Calculated properties

SnIn₄Au₃ in P4mm, #99
functional: PBEsol
remark: doubtful
near-Fermi-level density of states (DOS, window half-width ≈ 0.2 eV): 0.384 states/eV per atom

Ag₃Co₃W₂ in Amm2, #38, under an applied pressure of 7.5 GPa
functional: MS2
near-Fermi-level density of states (DOS, window half-width ≈ 0.2 eV): 0.962 states/eV per atom

MoV₂O₆ in P-31m, #162
functional: MS-PBEl
near-Fermi-level density of states (DOS, window half-width ≈ 0.2 eV): 0.249 states/eV per atom
spin polarization ratio near the Fermi energy: 100 %
highest spin magnetic moment among all atomic sites: 1.477 Bohr magnetons

Nb3V5Pd in Imm2
functional: r2SCAN
near-Fermi-level density of states (DOS, window half-width ≈ 0.2 eV): 0.978 states/eV per atom

Ti₂SrEuO₆ in I-42m, #121
functional: mBEEF
near-Fermi-level density of states (DOS, window half-width ≈ 0.2 eV): 1.046 states/eV per atom
spin polarization ratio near the Fermi energy: 96.25 %
highest spin magnetic moment among all atomic sites: 6.604 Bohr magnetons

Ag₂Ni in C2/m, #12, under an applied pressure of 16 GPa
functional: WC
near-Fermi-level density of states (DOS, window half-width ≈ 0.2 eV): 0.684 states/eV per atom
spin polarization ratio near the Fermi energy: -12.91 %
highest spin magnetic moment among all atomic sites: 0.115 Bohr magnetons

ordered Lu₂In₀.₅Ga₀.₅N in P-6m2, #187
functional: MS0
near-Fermi-level density of states (DOS, window half-width ≈ 0.2 eV): 0.443 states/eV per atom

PtSc₆Se₂ in P-62m, #189
functional: LDA
near-Fermi-level density of states (DOS, window half-width ≈ 0.2 eV): 1.225 states/eV per atom

Ga₄Ni₂CoCa in R-3m, #166, -0.75% biaxial strain parallel to (10-10)
functional: PBEsol
remark: doubtful: the average over energy may be far from the value at the Fermi level itself, and can even change the other way
near-Fermi-level density of states (DOS, window half-width ≈ 0.2 eV): 0.547 states/eV per atom

Mn₃CeB₂ in P6/mmm, #191
functional: LDA
near-Fermi-level density of states (DOS, window half-width ≈ 0.2 eV): 1.126 states/eV per atom
spin polarization ratio near the Fermi energy: -55.63 %
highest spin magnetic moment among all atomic sites: 1.301 Bohr magnetons

Sn₂Rh₃Ca in P6/mmm, #191, in the unit cell of CaRh₃Ge₂
functional: HSE06
remark: doubtful
near-Fermi-level density of states (DOS, window half-width ≈ 0.2 eV): 0.248 states/eV per atom

ZrPdF₆ in R-3, #148, under an applied pressure of 3 GPa
functional: LDA (VWN)
near-Fermi-level density of states (DOS, window half-width ≈ 0.2 eV): 1.071 states/eV per atom

Al₃NiPt₂Hf₃ in P-62m, #189
functional: r2SCAN
near-Fermi-level density of states (DOS, window half-width ≈ 0.2 eV): 0.253 states/eV per atom

Cu6Sn in R-3m, +0.75% biaxial strain in the (10-10) plane
functional: LDA
near-Fermi-level density of states (DOS, window half-width ≈ 0.2 eV): 0.289 states/eV per atom

Cu₈V in I4/mmm, #139, +1.5% axial strain in the [001] direction
functional: HSE06
remark: not the ground state
near-Fermi-level density of states (DOS, window half-width ≈ 0.2 eV): 0.277 states/eV per atom
spin polarization ratio near the Fermi energy: 2.63 %
highest spin magnetic moment among all atomic sites: 2.334 Bohr magnetons

L12 Fe3Ga in Pm-3m
functional: LDA
near-Fermi-level density of states (DOS, window half-width ≈ 0.2 eV): 0.765 states/eV per atom
average v_F: 2.593 10⁵ m/s
spin polarization ratio near the Fermi energy: 7.04 %
highest spin magnetic moment among all atomic sites: 2.182 Bohr magnetons
measured: Fe3Ga (Fm-3m): ordered moment 1.5 μB (for Fe, 298 K, site A)

NiLuSi in I4₁md, #109
functional: LDA+U
near-Fermi-level density of states (DOS, window half-width ≈ 0.2 eV): 0.660 states/eV per atom

Cu₄ZrLi in F-43m, #216
functional: BLYP
near-Fermi-level density of states (DOS, window half-width ≈ 0.2 eV): 0.601 states/eV per atom

CoPtSr₂Si₂ in P-4m2, #115
functional: MS-PBEl
near-Fermi-level density of states (DOS, window half-width ≈ 0.2 eV): 0.378 states/eV per atom

TaVSi in P-62m
functional: LAK
near-Fermi-level density of states (DOS, window half-width ≈ 0.2 eV): 0.227 states/eV per atom
spin polarization ratio near the Fermi energy: -20.23 %
highest spin magnetic moment among all atomic sites: 1.366 Bohr magnetons

MgGaZn₂ in Pmma, #51, -2% axial strain in the [001] direction
functional: PBEsol
near-Fermi-level density of states (DOS, window half-width ≈ 0.2 eV): 0.304 states/eV per atom
E_strained − E_unstrained: 1.567 meV/atom
uniaxial stress (+ tensile, − compressive): -1.386 GPa

La2LuNiAl3Ge2 in Amm2, +1% uniaxial strain along [010]
functional: PBEsol
near-Fermi-level density of states (DOS, window half-width ≈ 0.2 eV): 0.489 states/eV per atom
E_strained − E_unstrained: 0.310 meV/atom
uniaxial stress (+ tensile, − compressive): 0.506 GPa

ordered Ta₀.₅Nb₀.₅Au₄ in P4/m, #83
functional: MGGAC
near-Fermi-level density of states (DOS, window half-width ≈ 0.2 eV): 0.796 states/eV per atom

Sn₂Cu₂Y in P4/nmm, #129, +2% biaxial strain parallel to (001)
functional: PBEsol
remark: doubtful
near-Fermi-level density of states (DOS, window half-width ≈ 0.2 eV): 0.315 states/eV per atom
E_strained − E_unstrained: 5.692 meV/atom